Simulation summary

amorphous Al2O3 with 7.2 F per nm², top Al atom (originally bonded to 2 O and 2 F) carrying 2 NH3, 1.11 nm² cell; r2SCAN+rVV10 (remark: a state may be metastable; one patch of a glass that a learned potential made; the surface is metastable, as it has a lower form); Bader charge on Al 2.58 e; net Bader charge of all ligands 0.09 e; outward movement of the Al atom 0.34 angstrom; minimum Al-surface bond length 1.79 angstrom; number of unbroken bonds between the Al atom and the surface 3
α-AlF3(01-12) at its fivefold site, top Al atom (originally bonded to 5 F) carrying 3 HCOO (the surface has 3 F fewer), 1.92 nm² cell; r2SCAN+rVV10 (remark: a state may be metastable); Bader charge on Al 2.65 e; net Bader charge of all ligands -2.56 e; outward movement of the Al atom 1.48 angstrom; minimum Al-surface bond length 1.77 angstrom; number of unbroken bonds between the Al atom and the surface 3